HoVO3 (#62), at T = 600 K
functional: r2SCAN+U
median MFP of heat-carrying phonons: 21 nm
median group speed of heat-conducting phonon modes: 2.9 km s⁻¹
median lifetime of the phonons responsible for heat conduction: 7.0 ps